PET-OMat-S (machine-learned potential) predicts that Al2Cu (space group P-3m1) (+4.5% biaxial strain in (11-20), no Poisson relaxation) has a strain energy per atom of 40.69 meV per atom and an average in-plane stress (tensile positive) of 8.728 GPa.

DFT-PBE gives ordered Na0.5Li0.5SbSe2 (space group Pmm2) (uniaxial [001] strain of +2%, laterally clamped) a strain energy per atom of 0.872 meV per atom and a longitudinal stress in uniaxial tension (+) or compression (−) of 0.525 GPa.

PET-MAD-S 1.6 (machine-learned potential) predicts that ordered Sn0.5Ge2.5N4 (space group F-43m) (uniaxial [001] strain of +1.6%, laterally clamped) has a strain energy per atom of 2.638 meV per atom and a longitudinal stress in uniaxial tension (+) or compression (−) of 5.009 GPa.

PET-OMAD-S (machine-learned potential) predicts that AlNbO6Sr2 (space group P4/mmm) (uniaxial [100] strain of +0.75%) has a strain energy per atom of 0.623 meV per atom and a longitudinal stress in uniaxial tension (+) or compression (−) of 2.199 GPa.